Computed values

zirconium oxide ZrO2 [P42/nmc] / r²SCAN / absolute value of eQV_zz/h at the oxygen nucleus 0.533 MHz / frequency of the uppermost O NQR line 0.160 MHz